crystal; symmetry; case; method; result
β-NaFeO2-type magnesium silicon nitride; -; +3% (010) biaxial strain, out-of-plane dimension fixed; PET-OMat-S (machine-learned potential); "E(ε) − E(0) 22.24 meV/atom; average in-plane stress (tensile positive) 10.39 GPa"
ordered In0.5Ga0.5Se0.25Te0.75; Fmm2; ε_[010] = +4.5%, uniaxial; LAK; "E(ε) − E(0) 4.889 meV/atom; uniaxial normal stress (compression negative) 1.016 GPa"